monoclinic Ba-Mg-Al compound BaMgAl2 [C2/m] by BEEF-vdW → density of states within about 0.4 eV of the Fermi level 0.674 states/eV per atom
tetragonal calcium rhodium germanide (CaRh2Ge2) [P4/nmm], neutral Rh vacancy (5-fold site), 30-site supercell by AM05 → density of states within about 0.4 eV of the Fermi level 0.450 states/eV per atom
hexagonal Nb-Pd-Al compound Nb3Pd2Al3 [P-62m] by PBEsol → density of states within about 0.4 eV of the Fermi level 0.606 states/eV per atom
Hf3Pd2Al7 [C2/m] by r2SCAN → density of states within about 0.4 eV of the Fermi level 0.272 states/eV per atom
trigonal Pt4SSe2Te5 [P3m1], neutral Se vacancy (site 2 of 2), 36-site supercell by r²SCAN+rVV10 → density of states within about 0.4 eV of the Fermi level 0.371 states/eV per atom
ε-Fe5Al8, Be at the Fe position (12-fold site), 1/10 substitution by BEEF-vdW → density of states within about 0.4 eV of the Fermi level 0.571 states/eV per atom, spin polarisation near the Fermi level -52.61 %, net spin moment of the cell 12.32 μB, largest spin moment on one atom 1.817 μB
rhombohedral Sr-Y-Al compound SrY2Al9 [R-3m], neutral Y interstitial, 48-site supercell by PBEsol → density of states within about 0.4 eV of the Fermi level 0.481 states/eV per atom
NbPtB [Cmcm], Ga substituting for B, 1 in 10 by HSE06 → density of states within about 0.4 eV of the Fermi level 0.305 states/eV per atom
monoclinic barium lanthanum oxide (Ba5LaO6) [C2/m], neutral Ba vacancy (site 1 of 3), 36-site supercell by PBEsol → density of states within about 0.4 eV of the Fermi level 0.123 states/eV per atom
cubic Ta-Co compound TaCo2 [Fd-3m], Sn at the Co position, 1/16 substitution by MS-PBEl → density of states within about 0.4 eV of the Fermi level 1.163 states/eV per atom, spin polarisation near the Fermi level -5.53 %, net spin moment of the cell 18.46 μB, largest spin moment on one atom 1.213 μB
cubic Pd-Cu-Al compound PdCuAl2 [Fm-3m] by optB88-vdW → density of states within about 0.4 eV of the Fermi level 0.201 states/eV per atom
Ta2IrAl3 [P63/mmc] by r2SCAN → density of states within about 0.4 eV of the Fermi level 0.486 states/eV per atom
tetragonal tungsten carbide (W4C3) [I4/mmm], neutral C vacancy (site 2 of 2), 35-site supercell by PBEsol → density of states within about 0.4 eV of the Fermi level 0.415 states/eV per atom
tetragonal Mn-Ir-Pt-Ga compound Mn3IrPt11Ga [P4mm] by r²SCAN+rVV10 → density of states within about 0.4 eV of the Fermi level 0.651 states/eV per atom, spin polarisation near the Fermi level 18.12 %, largest spin moment on one atom 4.120 μB
triclinic scandium sulfide (Sc3S4) [P-1], Cl at the S position (4-fold site), 1/16 substitution by LDA → density of states within about 0.4 eV of the Fermi level 0.352 states/eV per atom
orthorhombic La3GeSe2 [Immm] by PBEsol → density of states within about 0.4 eV of the Fermi level 0.386 states/eV per atom